With DFT-r2SCAN, we obtain for a Zn atom (bonded to 4 O; 3.25 Å from the defect) at interstitial H (charge -1; as H on metal; nearest metals Zn at 1.6 Å, In at 1.9 Å, Zn at 2.9 Å, In at 3.1 Å and Ga at 3.2 Å) in amorphous InGaZnO4 (cooled at 270 K/ps) (remark: not checked against measurements; a learned potential made the glass; usually not the lowest form at this charge; without the cell's charged background, about 0.2 eV higher per unit of positive charge; with the core hole its sign may differ) a Zn 1s binding energy shift without final-state effects, relative to the Zn average in the defect-free film of 0.22 eV and a Zn 1s binding energy shift in the initial-state approximation, relative to the same atom without the defect of 0.23 eV.